DFT results

baddeleyite-type HfO₂, complex of an aluminum-for-hafnium substitution and a niobium-for-hafnium substitution, charge +1, spin 1/2, about C1 symmetry, nucleus: Al with 6 O at 1.84 to 2.09 Å, part of the defect, 2.07 Å from the atom with the most spin; DD-PBE0 on HSE06 geometries (remark: a lower, rearranged state exists); integrated spin magnetization in the atom's Voronoi volume: -0.008 electrons